First-principles data

| crystal | symmetry | system | functional | remark | result |
|---|---|---|---|---|---|
| Ga₂In₂SSe₃ | P3m1 | - | SevenNet-0+D3(BJ) (machine-learned potential) | - | softest optical mode frequency at q = 0 (negative if unstable) 17.05 cm⁻¹ |
| ScAlP₂ (scandium aluminum phosphide) | P3m1 | - | GW (G₀W₀@PBE) | - | calculated band gap Eg 2.6 eV |
| L11 CuPt | - | - | PBEsol | doubtful | density of states within about 0.2 eV of the Fermi energy 0.425 states/eV per atom |
| stannite Cu₂FeS₄Sn | - | uniaxially strained by +3% along [110] | PBE | - | net spin moment 0.5 μB per atom |